compound	space group	system	method	result
CdZn3SeSTe2	Cm	-	PBE	mean Se–neighbor distance (4 nearest neighbors) 2.568 Å; mean S–neighbor distance (4 nearest neighbors) 2.470 Å
SbTiO3	R3m	(11-20) surface, 8.5 Å thick	PBEsol	computed band gap 0.00 eV
In3NAs2	Imm2	(100) surface, 6.0 Å thick	PBE	computed lowest direct band-gap energy E_dir 0.818 eV
TaC	P63mc	(11-20) surface, 8.6 Å thick	PBE	average nearest-neighbour interatomic distance 2.046 Å; film thickness (nucleus to nucleus) 7.010 Å; shortest nearest-neighbor distance 2.017 Å